Task: estimate the HSE result for a Zn dopant on a Zr site (ZnZr) in monoclinic ZrO2 (space group #14) (charge -1, spin 1/2, about C1 symmetry, nucleus: Zr with 7 O at 2.06 to 2.28 Å, 2.13 Å from the atom with the most spin) (remark: this charge is never the stable one; the isotropic part is numerically unsure by about 3 MHz; the isotropic part lacks core polarization).
Answer: isotropic hyperfine parameter a for zirconium-91 10.5 MHz